Computed values

Formula  Symmetry  Case  Method  Remark  Result
K₂HOCl  P2₁/m, #11  uniaxially strained by +2% along [001], zero transverse strain  sX-LDA  -  computed direct gap Eg,dir 4.975 eV
ZrBaAs₂O₈  C2/m, #12  -  PBEsol  without LO-TO splitting  top zone-centre optical mode 924 1/cm
TiLi₂K₂Se₄  C222, #21  -  r2SCAN  -  static dielectric constant 10.7
PtYGe  P6₃mc, #186  -  MACE-MPA-0 (machine-learned potential)  -  cell volume per atom 20.1 Å^3/atom
hexagonal-diamond germanium  P6₃/mmc, #194  applied [0001]–[11-20] shear of +4.5%  Tersoff (force field)  -  strain energy per atom 7.596 meV/atom; tangential stress 2.368 GPa
PdRh₂Zr  P4/mmm, #123  -  r2SCAN-L  -  cell volume per atom 15.7 Å^3/atom
NiLaSi₂  R-3m, #166  -  HSE06  -  computed band gap Eg 0.00 eV
SnCu₂SiS₄  I-42m, #121  lattice fixed to that of Cu₂CoSiS₄  PBEsol  -  mean density of states in a window of roughly ±0.2 eV centred on EF 0.184 states/eV per atom
Al₂NiZn₂Zr₃Mg  Amm2, #38  -  PBEsol  -  mean density of states in a window of roughly ±0.2 eV centred on EF 0.352 states/eV per atom; shear modulus (VRH average) 72.59 GPa; Hill-averaged Young's modulus 180.4 GPa; νH 0.243; polycrystalline longitudinal sound velocity 6.018 km/s; transverse acoustic velocity vT in polycrystalline form 3.508 km/s
ZnSb₂  Immm, #71  lattice fixed to that of MgSb₂  r2SCAN  -  average distance from each atom to its closest neighbor 2.956 angstrom; average of the 8 shortest interatomic distances from the Zn site 3.103 angstrom
SnRu  Pm-3m, #221  -  r2SCAN  -  cell volume per atom 16.5 Å^3/atom
V4SnN2O  P-6m2  -  r2SCAN+rVV10  doubtful: it includes the strain energy of another functional's geometry  E_f -1.17 eV atom⁻¹
LaAgAl6  P4/mmm  -  r2SCAN  -  E_f -0.27 eV atom⁻¹
InCdAsTe  R3m, #160  -  r2SCANh  -  computed direct gap Eg,dir 0.457 eV
NiRh₂YB  P4/mmm, #123  -  LDA  -  computed band gap Eg 0.00 eV
ZrTiVS6  P3m1  -  r2SCAN  doubtful: it includes the strain energy of another functional's geometry  E_f -1.41 eV atom⁻¹